WFeN2 (#187) by r²SCAN → density of states within about 0.4 eV of the Fermi level 0.343 states/eV per atom, largest spin moment on one atom 3.377 μB
V2MnCrO8 (#12), +1% biaxial strain in the (001) plane, other dimensions held by LDA (remark: doubtful) → density of states within about 0.4 eV of the Fermi level 0.336 states/eV per atom